Calculated properties

Formula  Space group  Theory  Remark  ΔHf [eV atom⁻¹]
Ge2Ta2O7  Fd-3m  GGA-PBE  -  -2.1
VMoSe2Te2  P-6m2  rev-vdW-DF2  -  -0.5
InGa2Al2As5  R3m  r²SCAN  -  -0.5
Ge2Ga2Te5  P-3m1  LDA  doubtful: it includes the strain energy of another functional's geometry  -0.1
PbMgS2  P3m1  GGA-PBEsol  -  -1.0
In3GaAs2P2  R3m  GGA-PBE  -  -0.2
BaSnHf2O6  Pmm2  LDA  -  -3.4
PtNiSi2  Pmn2_1  r²SCAN  -  -0.6
NaAgGa8  C2/m  rVV10  doubtful: it includes the strain energy of another functional's geometry  0.0
Co2Cl3I3  Amm2  PET-OMat-S (machine-learned potential)  doubtful: it includes the strain energy of another functional's geometry  -0.5
K2W3O9  P-3m1  GGA-PBEsol  -  -2.3
Ti3NiSi4  Pm  GGA-PBE  doubtful: it includes the strain energy of another functional's geometry  -0.5